DFT results

According to DFT-HSE06, a lead substitutional on niobium (Pb_Nb) (site 1 of 3) in C2N5Nb6Ta (P-6m2) (16.7% Pb-doped) has a density of states within about 0.4 eV of the Fermi level of 0.298 states/eV per atom.

According to DFT-r2SCAN, a boron substitutional on carbon (B_C) (site 2 of 5) in C5Si3TaTi (P3m1) (1 of 20 replaced) has a density of states within about 0.4 eV of the Fermi level of 0.194 states/eV per atom.

At the DFT-r2SCAN level, Ir substituting for Ru in HfRuCo2B (P2/m) (1 in 6) shows a density of states within about 0.4 eV of the Fermi level of 0.402 states/eV per atom, a spin polarisation near the Fermi level of -31.75 %, a net spin moment of the cell of 6.001 μB and a largest spin moment on one atom of 0.736 μB.

At the r2SCAN+SOC level, a tantalum substitutional on tungsten (Ta_W) in Mn2SiW (Fm-3m) (1 of 8 replaced) shows a density of states within about 0.4 eV of the Fermi level of 0.521 states/eV per atom.